Ti2NCl in P-6m2, on the lattice of Ti2NBr by DFT (PBE) -> density of states within about 0.2 eV of the Fermi level 0.710 states/eV per atom, mean Fermi velocity 2.225 10⁵ m/s
PdNi in R-3m, (0001) biaxial strain, ε_∥ = +2%, ε_⊥ = 0 by r2SCAN meta-GGA -> density of states within about 0.2 eV of the Fermi level 0.580 states/eV per atom, mean Fermi velocity 4.937 10⁵ m/s, spin polarisation near the Fermi level -51.62 %, largest spin moment on one atom 1.005 μB
rock-salt LaS in Fm-3m, at 3 GPa by AM05 -> density of states within about 0.2 eV of the Fermi level 0.531 states/eV per atom, mean Fermi velocity 7.361 10⁵ m/s
MnFeNi2 in I-4m2, under uniaxial strain of +1.5% in the [100] direction, other dimensions fixed by DFT (PBEsol) (remark: not the ground state) -> density of states within about 0.2 eV of the Fermi level 1.556 states/eV per atom, mean Fermi velocity 2.116 10⁵ m/s, spin polarisation near the Fermi level -1.20 %, largest spin moment on one atom 1.027 μB, energy relative to the unstrained cell 2.514 meV/atom, uniaxial stress, positive in tension 4.944 GPa
epsilon-Ag3Sn in Pmmn, +1.6% uniaxial strain along [001] by DFT-LDA -> density of states within about 0.2 eV of the Fermi level 0.276 states/eV per atom, energy relative to the unstrained cell 0.999 meV/atom, uniaxial stress, positive in tension 1.088 GPa
GaAlO3 in Pm-3m by WC -> density of states within about 0.2 eV of the Fermi level 0.449 states/eV per atom
rock-salt InAs, biaxial ε_∥ = +0.8%, (111) plane by SCAN -> density of states within about 0.2 eV of the Fermi level 0.537 states/eV per atom, mean Fermi velocity 8.491 10⁵ m/s, energy relative to the unstrained cell 0.975 meV/atom, mean in-plane stress, positive in tension 0.864 GPa
Cu3AsSe4 in I-42m, uniaxial strain ∥ [001]: +0.75% by DFT (PBE) -> density of states within about 0.2 eV of the Fermi level 0.351 states/eV per atom
Ni2LiAg3H4 in Amm2 by r2SCAN meta-GGA -> density of states within about 0.2 eV of the Fermi level 0.220 states/eV per atom
Mo2Al in I4/mmm by LAK -> density of states within about 0.2 eV of the Fermi level 0.752 states/eV per atom, mean Fermi velocity 3.691 10⁵ m/s
Ba2RuTaO6 in P4/mmm, biaxial ε_∥ = +3%, (001) plane by DFT (PBE) -> density of states within about 0.2 eV of the Fermi level 0.296 states/eV per atom, spin polarisation near the Fermi level -48.66 %, largest spin moment on one atom 0.940 μB, energy relative to the unstrained cell 24.49 meV/atom, mean in-plane stress, positive in tension 9.360 GPa
L10 NiFe in P4/mmm, biaxial ε_∥ = -0.5%, (001) plane by WC -> density of states within about 0.2 eV of the Fermi level 0.645 states/eV per atom, mean Fermi velocity 4.463 10⁵ m/s, spin polarisation near the Fermi level -37.71 %, largest spin moment on one atom 2.602 μB; vs experimental value: unstrained Fe0.5Ni0.5 (alloy, Fm-3m): ordered moment = 2.54 μB (single crystal, for Fe, 300 K, disordered, neutron scattering)